Relaxed structures from a DFT study of a Ge dangling bond (backed by two Ge and one O) near the interface of HfO2 on Ge(001)

They can include metastable forms and reference structures, such as a clean host or a free molecule. Learned potentials proposed many of the starting structures, and made any amorphous part.

A reaction's end (Ge88H6Hf37O86), relaxed in r2SCAN:
217
Lattice="11.3521 0 0 0 11.3521 0 -0.0988 -0.4446 27.7928" pbc="T T T"
Ge 0.445 2.45 0.482
Ge 8.171 5.512 0.534
Ge 5.881 7.959 0.5
Ge 10.976 8.78 0.478
Ge 2.749 0.028 0.61
Ge 8.734 0.014 0.647
Ge 5.135 3.222 0.685
Ge 3.34 5.01 0.668
Ge 9.774 7.025 1.745
Ge 7.081 9.808 1.722
Ge 1.312 9.877 1.917
Ge 4.22 1.379 1.981
Ge 10.112 1.409 2.03
Ge 1.494 4.102 1.964
Ge 4.23 6.898 1.957
Ge 6.956 4.091 2.055
Ge 11.293 5.604 3.173
Ge 5.677 11.218 3.228
Ge 2.771 8.403 3.26
Ge 8.45 8.424 3.285
Ge 8.524 2.74 3.357
Ge 2.794 2.688 3.478
Ge 5.657 5.596 3.475
Ge 0.02 11.25 3.47
Ge 7.099 1.254 4.707
Ge 9.921 4.222 4.729
Ge 1.366 6.967 4.676
Ge 4.229 9.833 4.689
Ge 4.231 4.138 4.824
Ge 7.074 7.051 4.804
Ge 9.883 9.803 4.758
Ge 1.408 1.305 4.898
Ge 5.691 2.695 6.15
Ge 2.782 5.579 6.149
Ge 11.325 8.378 6.133
Ge 11.312 2.778 6.2
Ge 8.508 5.623 6.182
Ge 5.627 8.447 6.181
Ge 2.86 11.222 6.214
Ge 8.485 11.232 6.17
Ge 4.287 1.31 7.612
Ge 9.883 1.326 7.588
Ge 1.404 4.186 7.611
Ge 7.085 4.151 7.56
Ge 4.191 7.002 7.57
Ge 9.931 7.009 7.621
Ge 1.39 9.789 7.567
Ge 7.074 9.845 7.606
Ge -0.029 -0.123 8.963
Ge 5.687 -0.102 9.04
Ge 2.848 2.754 8.996
Ge 8.499 2.77 9.01
Ge -0.011 5.588 9.033
Ge 5.627 5.566 8.955
Ge 2.776 8.388 9.016
Ge 8.518 8.453 9.027
Ge 1.397 1.305 10.339
Ge 7.059 6.992 10.342
Ge 7.105 1.345 10.433
Ge 9.955 4.152 10.442
Ge 4.217 9.812 10.383
Ge 4.234 4.19 10.456
Ge 1.352 7.017 10.49
Ge 9.945 9.865 10.495
Ge 2.795 -0.098 11.752
Ge 0.027 2.669 11.823
Ge 5.679 2.746 11.839
Ge 8.52 5.647 11.761
Ge 5.619 8.365 11.763
Ge 8.574 0.013 11.889
Ge 2.734 5.558 11.882
Ge -0.009 8.449 11.986
Ge 7.044 9.894 13.069
Ge 4.152 1.347 13.169
Ge 7.276 4.076 13.16
Ge 4.182 6.964 13.24
Ge 1.318 4.131 13.311
Ge 1.476 9.921 13.343
Ge 10.04 1.336 13.427
Ge 9.886 6.981 13.36
Ge 5.879 5.628 14.31
Ge 5.504 -0.191 14.437
Ge 8.179 8.345 14.541
Ge 9.122 3.278 14.629
Ge 10.812 5.084 14.555
Ge 3.181 8.73 14.626
Ge 2.623 2.539 14.675
O 6.747 7.211 14.707
Ge 0.266 0.082 14.908
O 4.388 9.983 15.239
O 1.481 1.343 15.528
H 6.319 0.474 15.562
O 5.816 5.195 16.027
H 11.261 5.342 15.981
O 3.554 2.858 16.098
O 2.569 8.465 16.224
O 7.984 8.802 16.248
O 8.732 2.997 16.343
O 2.98 5.639 16.338
O 10.873 10.8 16.338
O 8.443 5.921 16.67
Hf 6.557 7.107 16.861
O -0.009 7.923 17.025
O 4.926 8.042 17.213
O 4.301 0.533 17.324
Hf 1.82 6.91 17.422
O 8.061 0.501 17.478
O 5.776 3.018 17.494
Hf 7.487 4.172 17.481
Hf 3.977 4.409 17.521
O 2.061 10.649 17.534
Hf 3.997 9.796 17.567
Hf 2.405 1.31 17.715
Hf 6.181 1.09 17.943
O 0.244 5.656 17.914
Hf 0.232 9.722 18.04
O 2.188 3.337 18.079
Hf 8.153 9.826 18.139
Hf 9.812 6.732 18.194
O 6.089 10.269 18.168
O 5.831 5.613 18.369
Hf 9.712 1.568 18.493
O 7.594 7.706 18.519
O 0.479 1.215 18.57
O 9.839 10.914 18.839
O 2.802 5.683 18.872
O 1.87 8.339 18.89
O 9.84 8.635 18.851
O 8.025 2.717 18.986
O 10.449 3.491 18.957
O 8.315 5.256 18.973
Hf 0.899 4.276 19.27
O 3.947 9.898 19.583
O 2.865 1.129 19.745
O 5.74 0.963 19.847
O 4.237 3.761 19.837
Hf 6.777 6.439 19.934
O 0.574 10.225 20.058
O 7.736 10.174 20.113
O 10.227 6.162 20.166
Hf 9.07 4.032 20.469
O 5.952 8.162 20.509
O 10.068 1.413 20.6
Hf 5.742 10.241 20.585
Hf 0.972 0.872 20.659
O 1.246 2.89 20.808
Hf 3.407 5.442 20.827
Hf 2.412 9.108 20.752
Hf 4.42 2.091 20.868
Hf 9.574 10.379 20.936
O 1.255 5.462 20.986
O 7.846 5.439 21.341
O 3.344 7.364 21.328
O 5.366 5.785 21.472
O 10.462 4.001 21.916
Hf 10.988 6.748 21.93
O 9.533 8.572 21.899
O 4.17 9.551 22.047
O 2.015 10.855 21.991
O 8.074 3.021 22.063
O 0.892 8.341 22.13
O 5.445 0.32 22.219
O 10.897 -0.121 22.337
O 8.364 0.135 22.315
Hf 5.165 7.766 22.402
O 3.229 1.751 22.465
O 5.355 3.144 22.458
O 3.062 4.388 22.503
Hf 1.029 3.92 22.602
Hf 9.664 1.833 22.728
O 6.753 9.225 22.713
Hf 6.767 4.502 22.764
Hf 3.66 -0.117 23.294
O 0.352 2.081 23.352
O 9.564 6.441 23.369
O 6.784 6.701 23.378
Hf 0.605 9.905 23.442
O 0.702 5.763 23.506
Hf 8.389 8.2 23.637
Hf 6.838 -0.163 23.726
Hf 3.884 3.199 23.947
O 4.623 7.511 24.336
O 2.433 9.9 24.332
O 9.565 3.377 24.438
O 10.342 9.079 24.437
O 9.152 0.955 24.572
O 1.894 3.709 24.632
O 5.019 10.432 24.615
O 6.631 1.66 24.726
O 7.402 4.515 24.729
O 4.917 4.741 24.721
O 3.116 1.408 24.907
O 7.965 9.866 24.886
O 0.226 -0.046 25.057
Hf 9.393 5.369 25.066
Hf 1.145 1.768 25.202
Hf 6.098 6.312 25.294
Hf 1.499 5.745 25.426
O 8.142 6.981 25.472
Hf 8.188 2.475 25.598
Hf 3.728 8.909 25.566
Hf 9.691 10.643 25.578
O 2.241 7.532 25.723
O 11.042 5.7 26.131
O 5.264 7.81 26.648
H 1.154 9.309 26.609
H 0.984 10.031 26.557
O 11.244 2.481 26.657
O 2.638 4.918 26.89
O 8.49 0.583 26.977
O 8.63 4.109 26.957
H 0.049 7.738 26.986
H 5.512 2.377 27.067
O 3.557 9.967 27.293
O 1.595 0.838 27.586
O 6.693 6.042 27.616
O 9.826 9.745 27.577

A reaction's end (Ge88H6Hf37O86), relaxed in r2SCAN:
217
Lattice="11.3521 0 0 0 11.3521 0 -0.0988 -0.4446 27.7928" pbc="T T T"
Ge 11.043 8.609 0.113
Ge 0.461 2.432 0.485
Ge 5.872 7.947 0.527
Ge 8.727 0.006 0.628
Ge 8.16 5.505 0.564
Ge 5.12 3.188 0.711
Ge 3.344 4.993 0.697
Ge 2.674 11.311 0.684
Ge 9.826 7.052 1.704
Ge 7.084 9.802 1.732
Ge 1.188 9.742 1.883
Ge 4.193 1.336 1.986
Ge 10.106 1.395 2.019
Ge 1.486 4.088 1.978
Ge 4.218 6.89 1.984
Ge 6.942 4.072 2.066
Ge 11.268 5.592 3.167
Ge 5.667 11.2 3.24
Ge 2.745 8.408 3.26
Ge 8.468 8.4 3.265
Ge 8.52 2.724 3.36
Ge 0.022 11.219 3.446
Ge 2.79 2.668 3.486
Ge 5.655 5.585 3.491
Ge 7.093 1.24 4.712
Ge 9.92 4.206 4.734
Ge 1.357 6.95 4.672
Ge 4.217 9.811 4.697
Ge 4.22 4.127 4.832
Ge 7.08 7.051 4.804
Ge 9.874 9.797 4.75
Ge 1.389 1.284 4.894
Ge 11.317 8.369 6.126
Ge 5.686 2.686 6.153
Ge 11.306 2.763 6.206
Ge 2.768 5.569 6.155
Ge 8.505 5.614 6.182
Ge 5.623 8.435 6.188
Ge 2.851 11.213 6.214
Ge 8.477 11.215 6.175
Ge 4.278 1.303 7.615
Ge 9.874 1.314 7.591
Ge 7.08 4.146 7.564
Ge 1.393 4.177 7.619
Ge 4.183 6.993 7.573
Ge 9.925 7.005 7.622
Ge 1.381 9.78 7.566
Ge 7.065 9.835 7.617
Ge 5.68 -0.103 9.049
Ge 11.317 -0.131 8.966
Ge 2.845 2.751 9.003
Ge 8.492 2.763 9.014
Ge -0.021 5.587 9.04
Ge 5.62 5.56 8.959
Ge 2.77 8.383 9.017
Ge 8.514 8.445 9.035
Ge 1.387 1.304 10.34
Ge 7.098 1.346 10.445
Ge 9.942 4.15 10.448
Ge 7.052 6.986 10.35
Ge 4.207 9.811 10.388
Ge 4.232 4.187 10.466
Ge 1.345 7.018 10.495
Ge 9.939 9.864 10.503
Ge 2.782 -0.097 11.754
Ge 0.022 2.672 11.827
Ge 8.503 5.634 11.776
Ge 5.618 8.371 11.766
Ge 8.57 0.014 11.899
Ge 5.678 2.75 11.861
Ge 2.731 5.562 11.884
Ge -0.015 8.452 11.994
Ge 7.039 9.899 13.082
Ge 4.141 1.343 13.173
Ge 7.265 4.079 13.207
Ge 4.174 6.978 13.238
Ge 1.315 4.137 13.312
Ge 10.031 1.35 13.435
Ge 9.876 6.979 13.356
Ge 1.46 9.938 13.356
Ge 5.859 5.648 14.331
Ge 5.498 -0.183 14.449
Ge 8.176 8.345 14.547
Ge 10.815 5.093 14.557
Ge 3.183 8.756 14.617
Ge 2.623 2.549 14.675
Ge 9.133 3.284 14.667
O 6.736 7.226 14.743
Ge 0.254 0.112 14.925
O 4.397 9.985 15.27
H 6.304 0.499 15.572
O 1.478 1.366 15.552
H 11.265 5.37 15.978
O 3.575 2.875 16.088
O 5.784 5.225 16.055
O 2.562 8.485 16.213
O 2.98 5.658 16.317
O 8.016 8.802 16.265
O 8.793 3 16.402
O 10.85 10.865 16.375
O 8.431 5.93 16.694
Hf 6.557 7.12 16.888
O -0.026 7.991 17.082
O 4.906 8.026 17.27
O 4.287 0.546 17.354
Hf 1.849 6.939 17.412
O 8.055 0.529 17.472
O 5.802 3.029 17.491
Hf 7.516 4.19 17.514
Hf 3.998 4.431 17.488
O 2.058 10.671 17.525
Hf 3.984 9.788 17.591
Hf 2.404 1.332 17.723
Hf 6.167 1.099 17.941
O 0.267 5.704 17.873
Hf 0.243 9.79 18.049
O 2.195 3.357 18.06
Hf 8.145 9.873 18.118
O 6.094 10.275 18.127
Hf 9.827 6.801 18.2
O 5.875 5.618 18.4
Hf 9.703 1.625 18.471
O 7.629 7.721 18.533
O 0.473 1.217 18.594
O 2.84 5.702 18.846
O 10.479 3.547 18.909
O 1.951 8.375 18.869
O 9.817 10.991 18.904
O 8.043 2.738 19.011
O 8.357 5.263 19.007
O 9.844 8.712 18.952
Hf 0.926 4.338 19.234
O 3.965 9.932 19.616
O 2.845 1.151 19.763
O 4.251 3.756 19.819
O 5.751 0.954 19.858
Hf 6.823 6.456 19.957
O 10.299 6.23 20.104
O 7.719 10.126 20.099
O 0.608 10.231 20.052
Hf 9.158 4.043 20.479
O 5.945 8.157 20.537
O 10.09 1.659 20.642
Hf 5.748 10.234 20.625
Hf 0.923 0.909 20.661
O 1.232 2.932 20.78
Hf 3.441 5.44 20.809
Hf 2.412 9.103 20.755
Hf 4.42 2.092 20.85
Hf 9.573 10.169 20.889
O 1.333 5.483 20.959
O 3.36 7.362 21.323
O 7.909 5.463 21.364
O 5.402 5.777 21.478
O 10.533 4.376 21.928
O 9.461 8.424 21.9
Hf 10.955 6.653 21.953
O 1.988 10.869 22.022
O 8.151 3.042 22.075
O 0.851 8.337 22.112
O 4.146 9.541 22.083
O 10.837 -0.183 22.245
O 8.341 0.057 22.239
O 5.448 0.296 22.251
Hf 5.147 7.752 22.428
O 3.238 1.744 22.451
O 5.387 3.137 22.451
O 3.105 4.37 22.495
Hf 1.062 3.941 22.558
Hf 9.596 1.706 22.709
Hf 6.796 4.505 22.74
O 6.727 9.203 22.75
Hf 3.64 -0.114 23.286
O 0.295 2.097 23.266
O 6.744 6.677 23.426
Hf 0.597 9.891 23.41
O 0.831 5.803 23.505
O 9.588 6.394 23.48
Hf 6.893 -0.178 23.727
Hf 8.369 8.119 23.695
Hf 3.919 3.164 23.942
O 4.538 7.476 24.366
O 10.326 9.064 24.415
O 2.416 9.877 24.363
O 8.916 0.834 24.514
O 9.506 3.261 24.484
O 1.884 3.677 24.61
O 6.492 1.648 24.714
O 7.346 4.468 24.715
O 5.016 10.426 24.655
O 4.848 4.712 24.802
O 3.073 1.375 24.879
O 7.922 9.78 24.921
O 0.131 -0.011 24.973
Hf 9.337 5.268 25.131
Hf 1.1 1.763 25.151
Hf 6.045 6.267 25.34
Hf 1.491 5.615 25.418
O 8.111 6.907 25.514
Hf 8.068 2.413 25.612
Hf 3.858 9.029 25.569
Hf 9.641 10.595 25.579
O 2.159 7.562 25.798
O 11.063 5.57 26.109
H 1.42 7.996 26.261
H 1.069 10.184 26.348
O -0.051 2.483 26.646
O 5.26 7.816 26.66
H 0.945 9.625 26.825
O 2.662 4.95 26.909
O 8.442 0.611 26.962
O 8.562 4.081 26.951
H 5.505 2.371 27.084
O 3.488 9.946 27.3
O 9.775 9.755 27.52
O 1.588 0.803 27.616
O 6.65 6.013 27.628

A reaction's end (Ge88H6Hf37O86), relaxed in r2SCAN:
217
Lattice="11.3521 0 0 0 11.3521 0 -0.0988 -0.4446 27.7928" pbc="T T T"
Ge 0.446 2.448 0.483
Ge 8.17 5.511 0.535
Ge 5.88 7.959 0.501
Ge 10.975 8.779 0.479
Ge 2.75 0.026 0.612
Ge 8.734 0.013 0.648
Ge 5.135 3.22 0.686
Ge 3.339 5.009 0.669
Ge 9.773 7.024 1.745
Ge 7.081 9.808 1.723
Ge 1.311 9.876 1.919
Ge 4.221 1.378 1.983
Ge 10.112 1.409 2.03
Ge 1.494 4.1 1.965
Ge 4.23 6.898 1.957
Ge 6.956 4.09 2.056
Ge 11.292 5.603 3.174
Ge 5.677 11.218 3.23
Ge 2.771 8.402 3.261
Ge 8.45 8.424 3.286
Ge 8.524 2.74 3.358
Ge 2.795 2.687 3.479
Ge 5.657 5.596 3.476
Ge 0.02 11.249 3.471
Ge 7.099 1.254 4.708
Ge 9.921 4.221 4.73
Ge 1.366 6.966 4.677
Ge 4.229 9.832 4.691
Ge 4.23 4.138 4.825
Ge 7.074 7.051 4.805
Ge 9.883 9.803 4.759
Ge 1.407 1.305 4.899
Ge 11.325 8.378 6.134
Ge 5.691 2.695 6.151
Ge 11.311 2.778 6.201
Ge 2.782 5.578 6.151
Ge 8.508 5.623 6.183
Ge 5.627 8.447 6.183
Ge 2.86 11.222 6.215
Ge 8.484 11.231 6.172
Ge 4.287 1.31 7.614
Ge 9.883 1.326 7.588
Ge 1.403 4.186 7.612
Ge 7.085 4.151 7.561
Ge 4.19 7.002 7.571
Ge 9.93 7.009 7.622
Ge 1.39 9.789 7.567
Ge 7.074 9.845 7.608
Ge -0.029 -0.123 8.964
Ge 5.687 -0.102 9.042
Ge 2.849 2.754 8.997
Ge 8.499 2.771 9.011
Ge -0.012 5.589 9.034
Ge 5.627 5.566 8.956
Ge 2.776 8.388 9.017
Ge 8.518 8.453 9.028
Ge 1.397 1.305 10.34
Ge 7.059 6.993 10.344
Ge 7.105 1.345 10.434
Ge 9.954 4.153 10.443
Ge 4.217 9.812 10.384
Ge 4.234 4.19 10.457
Ge 1.352 7.017 10.491
Ge 9.945 9.865 10.496
Ge 2.794 -0.098 11.753
Ge 0.027 2.669 11.823
Ge 5.679 2.746 11.841
Ge 8.52 5.647 11.762
Ge 5.619 8.366 11.764
Ge 8.574 0.014 11.89
Ge 2.733 5.558 11.883
Ge -0.009 8.45 11.988
Ge 7.044 9.895 13.07
Ge 4.151 1.347 13.17
Ge 7.275 4.077 13.162
Ge 4.181 6.965 13.24
Ge 1.317 4.132 13.312
Ge 1.475 9.922 13.344
Ge 10.04 1.337 13.428
Ge 9.885 6.982 13.361
Ge 5.878 5.629 14.311
Ge 5.503 -0.189 14.438
Ge 8.178 8.346 14.541
Ge 9.122 3.279 14.629
Ge 10.812 5.084 14.556
Ge 3.18 8.731 14.627
Ge 2.623 2.54 14.676
O 6.748 7.211 14.708
Ge 0.266 0.084 14.91
O 4.387 9.985 15.24
O 1.481 1.344 15.531
H 6.318 0.479 15.562
O 5.815 5.195 16.027
H 11.261 5.341 15.982
O 3.557 2.86 16.097
O 2.57 8.465 16.225
O 7.984 8.803 16.249
O 8.734 2.997 16.343
O 2.981 5.64 16.338
O 10.874 10.801 16.34
O 8.444 5.921 16.67
Hf 6.558 7.107 16.862
O -0.009 7.923 17.025
O 4.927 8.043 17.212
O 4.302 0.534 17.326
Hf 1.821 6.91 17.423
O 8.062 0.501 17.479
O 5.777 3.018 17.494
Hf 7.488 4.172 17.481
Hf 3.978 4.409 17.521
O 2.062 10.648 17.535
Hf 3.998 9.797 17.567
Hf 2.405 1.31 17.718
Hf 6.182 1.091 17.945
O 0.245 5.655 17.912
Hf 0.233 9.722 18.041
O 2.189 3.337 18.078
Hf 8.154 9.826 18.14
Hf 9.813 6.732 18.193
O 6.09 10.269 18.17
O 5.832 5.613 18.37
Hf 9.714 1.568 18.494
O 7.595 7.706 18.52
O 0.481 1.214 18.572
O 9.84 10.914 18.841
O 2.803 5.682 18.872
O 1.868 8.339 18.891
O 9.841 8.635 18.851
O 8.026 2.716 18.985
O 10.45 3.49 18.956
O 8.316 5.255 18.973
Hf 0.9 4.277 19.27
O 3.947 9.897 19.583
O 2.865 1.128 19.747
O 5.741 0.963 19.849
O 4.238 3.76 19.838
Hf 6.778 6.44 19.935
O 0.575 10.225 20.059
O 7.736 10.174 20.115
O 10.229 6.161 20.165
Hf 9.072 4.033 20.469
O 5.953 8.162 20.509
O 10.07 1.414 20.601
Hf 5.741 10.241 20.586
Hf 0.971 0.871 20.662
O 1.246 2.891 20.808
Hf 3.408 5.442 20.827
Hf 2.412 9.107 20.753
Hf 4.42 2.091 20.871
Hf 9.574 10.377 20.938
O 1.257 5.462 20.986
O 7.849 5.44 21.341
O 3.345 7.364 21.328
O 5.368 5.785 21.473
O 10.464 4.008 21.917
Hf 10.989 6.745 21.931
O 9.533 8.571 21.9
O 4.17 9.551 22.048
O 2.016 10.854 21.992
O 8.077 3.021 22.061
O 0.892 8.34 22.129
O 5.445 0.321 22.22
O 10.897 -0.123 22.337
O 8.365 0.135 22.317
Hf 5.166 7.766 22.403
O 3.228 1.751 22.466
O 5.356 3.144 22.461
O 3.063 4.388 22.503
Hf 1.03 3.92 22.602
Hf 9.663 1.831 22.729
O 6.753 9.224 22.715
Hf 6.77 4.502 22.763
Hf 3.66 -0.117 23.296
O 0.351 2.081 23.35
O 9.564 6.44 23.371
O 6.784 6.699 23.379
Hf 0.605 9.903 23.442
O 0.704 5.763 23.505
Hf 8.39 8.199 23.639
Hf 6.837 -0.165 23.727
Hf 3.884 3.199 23.95
O 4.623 7.511 24.337
O 2.433 9.898 24.333
O 9.564 3.377 24.438
O 10.344 9.077 24.439
O 9.156 0.955 24.574
O 1.893 3.709 24.633
O 5.019 10.432 24.616
O 6.633 1.658 24.727
O 7.4 4.514 24.728
O 4.911 4.74 24.731
O 3.115 1.408 24.907
O 7.966 9.866 24.886
O 0.227 -0.048 25.056
Hf 9.392 5.368 25.067
Hf 1.143 1.767 25.201
Hf 6.097 6.311 25.295
Hf 1.498 5.744 25.427
O 8.142 6.98 25.473
Hf 8.19 2.472 25.6
Hf 3.728 8.908 25.567
Hf 9.692 10.641 25.579
O 2.243 7.53 25.723
O 11.041 5.7 26.131
O 5.267 7.811 26.648
H 1.156 9.308 26.609
H 0.985 10.029 26.562
O 11.244 2.479 26.658
O 2.631 4.917 26.893
O 8.49 0.583 26.978
O 8.629 4.108 26.958
H 0.053 7.738 26.988
H 5.511 2.375 27.068
O 3.558 9.965 27.296
O 1.595 0.836 27.588
O 6.692 6.041 27.617
O 9.825 9.744 27.578

A reaction's end (Ge88H6Hf37O86), relaxed in HSE06:
217
Lattice="11.3521 0 0 0 11.3521 0 -0.0988 -0.4446 27.7928" pbc="T T T"
Ge 0.451 2.44 0.499
Ge 8.171 5.519 0.538
Ge 5.883 7.962 0.501
Ge 10.981 8.78 0.488
Ge 2.75 0.019 0.618
Ge 8.746 -0.003 0.651
Ge 5.121 3.228 0.697
Ge 3.328 5.017 0.679
Ge 7.085 9.806 1.729
Ge 9.777 7.023 1.753
Ge 1.315 9.874 1.929
Ge 4.219 1.375 1.988
Ge 10.114 1.4 2.039
Ge 1.494 4.096 1.978
Ge 4.237 6.899 1.964
Ge 6.956 4.093 2.055
Ge 11.291 5.601 3.178
Ge 5.681 11.218 3.231
Ge 2.775 8.399 3.265
Ge 8.451 8.421 3.291
Ge 8.524 2.739 3.356
Ge 2.797 2.683 3.487
Ge 5.66 5.594 3.479
Ge 0.024 11.246 3.481
Ge 7.102 1.254 4.707
Ge 9.92 4.219 4.73
Ge 1.368 6.963 4.677
Ge 4.231 9.832 4.69
Ge 4.234 4.135 4.827
Ge 7.076 7.049 4.809
Ge 9.884 9.799 4.762
Ge 1.409 1.303 4.908
Ge 2.784 5.577 6.148
Ge 11.327 8.374 6.134
Ge 5.694 2.692 6.15
Ge 11.31 2.778 6.201
Ge 8.51 5.62 6.184
Ge 5.627 8.447 6.182
Ge 2.864 11.219 6.218
Ge 8.486 11.232 6.17
Ge 4.29 1.309 7.613
Ge 9.883 1.325 7.588
Ge 7.086 4.149 7.56
Ge 1.404 4.185 7.608
Ge 4.19 7.002 7.568
Ge 9.933 7.007 7.622
Ge 1.392 9.785 7.566
Ge 7.075 9.846 7.602
Ge 5.626 5.565 8.949
Ge -0.028 -0.125 8.959
Ge 5.688 -0.105 9.04
Ge 2.847 2.753 8.992
Ge 8.5 2.77 9.01
Ge -0.007 5.587 9.032
Ge 2.778 8.385 9.017
Ge 8.52 8.456 9.019
Ge 1.398 1.301 10.335
Ge 7.058 6.996 10.329
Ge 7.106 1.342 10.429
Ge 4.229 4.192 10.448
Ge 9.959 4.151 10.438
Ge 4.218 9.811 10.383
Ge 1.355 7.014 10.491
Ge 9.945 9.864 10.49
Ge 8.526 5.659 11.741
Ge 2.794 -0.1 11.75
Ge 0.027 2.663 11.818
Ge 5.671 2.745 11.823
Ge 5.622 8.362 11.758
Ge 8.577 0.013 11.884
Ge 2.737 5.556 11.885
Ge -0.008 8.45 11.979
Ge 7.271 4.085 13.116
Ge 7.046 9.893 13.06
Ge 4.15 1.352 13.163
Ge 4.189 6.963 13.24
Ge 1.316 4.124 13.306
Ge 9.883 6.988 13.349
Ge 1.473 9.917 13.339
Ge 10.039 1.334 13.422
Ge 5.899 5.633 14.302
Ge 5.5 -0.193 14.423
Ge 10.798 5.076 14.533
Ge 8.182 8.35 14.538
Ge 9.094 3.283 14.588
Ge 3.18 8.726 14.626
Ge 2.613 2.53 14.676
O 6.765 7.209 14.694
Ge 0.264 0.073 14.906
O 4.374 9.992 15.214
H 6.322 0.464 15.547
O 1.474 1.332 15.512
O 5.849 5.191 16.009
H 11.246 5.327 15.961
O 3.525 2.845 16.107
O 2.585 8.45 16.223
O 7.987 8.806 16.239
O 8.657 3.019 16.279
O 10.889 10.77 16.329
O 2.992 5.627 16.35
O 8.454 5.933 16.674
Hf 6.57 7.11 16.85
O 0.014 7.896 17.011
O 4.953 8.068 17.176
O 4.309 0.535 17.324
Hf 1.821 6.896 17.421
O 8.074 0.498 17.5
O 5.763 3.02 17.501
Hf 7.471 4.177 17.471
Hf 3.965 4.391 17.537
Hf 4.01 9.804 17.549
O 2.07 10.645 17.524
Hf 2.405 1.3 17.713
O 0.246 5.634 17.911
Hf 6.189 1.093 17.951
Hf 0.241 9.698 18.037
O 2.189 3.324 18.093
Hf 8.162 9.818 18.15
Hf 9.82 6.708 18.176
O 6.092 10.282 18.182
O 5.831 5.621 18.354
Hf 9.713 1.551 18.532
O 7.579 7.714 18.518
O 0.477 1.214 18.571
O 9.839 8.619 18.783
O 2.79 5.668 18.88
O 1.857 8.321 18.888
O 9.843 10.896 18.873
O 8.021 2.723 18.972
O 10.44 3.481 18.965
O 8.307 5.26 18.967
Hf 0.894 4.262 19.277
O 3.944 9.879 19.564
O 2.866 1.125 19.744
O 5.731 0.97 19.848
O 4.234 3.766 19.848
Hf 6.77 6.444 19.925
O 0.613 10.224 20.041
O 7.728 10.182 20.121
O 10.223 6.155 20.172
Hf 9.057 4.042 20.466
O 5.959 8.167 20.52
O 10.05 1.4 20.608
Hf 5.727 10.243 20.566
Hf 0.979 0.858 20.651
Hf 2.412 9.106 20.742
O 1.239 2.88 20.816
Hf 3.4 5.445 20.832
Hf 4.416 2.095 20.875
O 1.244 5.45 20.991
Hf 9.541 10.425 20.977
O 7.83 5.442 21.331
O 3.342 7.364 21.337
O 5.36 5.793 21.466
O 10.452 3.964 21.915
Hf 10.986 6.76 21.928
O 9.539 8.601 21.907
O 4.175 9.557 22.03
O 2.019 10.849 21.989
O 8.068 3.038 22.062
O 0.893 8.346 22.123
O 5.439 0.319 22.216
O 10.916 -0.101 22.333
O 8.367 0.16 22.349
Hf 5.165 7.771 22.401
O 3.23 1.75 22.467
O 5.35 3.146 22.464
O 3.052 4.384 22.5
Hf 1.022 3.923 22.603
Hf 9.669 1.869 22.742
O 6.757 9.226 22.733
Hf 6.758 4.513 22.764
Hf 3.656 -0.12 23.288
O 0.349 2.1 23.376
O 9.56 6.459 23.364
O 6.777 6.703 23.373
Hf 0.609 9.91 23.436
O 0.687 5.761 23.503
Hf 8.393 8.216 23.643
Hf 6.815 -0.173 23.733
Hf 3.876 3.207 23.943
O 4.631 7.524 24.339
O 2.439 9.891 24.321
O 9.555 3.404 24.438
O 10.346 9.095 24.434
O 9.223 0.989 24.601
O 1.895 3.72 24.637
O 5.01 10.441 24.614
O 6.676 1.644 24.744
O 7.398 4.537 24.729
O 4.918 4.746 24.709
O 3.114 1.42 24.903
O 7.981 9.893 24.884
O 0.255 -0.055 25.063
Hf 9.381 5.387 25.061
Hf 1.145 1.772 25.209
Hf 6.098 6.318 25.286
Hf 1.49 5.746 25.431
O 8.133 7.001 25.46
Hf 8.216 2.471 25.613
Hf 3.72 8.903 25.57
Hf 9.707 10.655 25.582
O 2.242 7.528 25.718
O 11.03 5.718 26.121
H 1.15 9.297 26.628
H 0.99 10.023 26.571
O 11.254 2.467 26.678
O 5.26 7.806 26.655
O 2.611 4.933 26.912
O 8.503 0.57 26.989
O 8.627 4.123 26.96
H 0.066 7.727 27.004
H 5.487 2.378 27.076
O 3.549 9.965 27.295
O 1.596 0.83 27.618
O 6.71 6.062 27.629
O 9.833 9.735 27.586
